DFT results

Sn2TiS3Se3 (P3m1, trigonal), under 1 GPa / r2SCAN+rVV10 / cell volume per atom: 23 Å³ per atom